crystal  method  remark  activation barrier from the separately adsorbed reactants [eV]
reaction MoO2I2* + Si* → MoO2I* + SiI* on the Mo(110) surface  rev-vdW-DF2  this method missed its lab check  1.45
reaction CHCHCHCO* + O* → CCHCHCO* + OH* on the Ru(0001) surface  RPBE//rev-vdW-DF2  -  1.47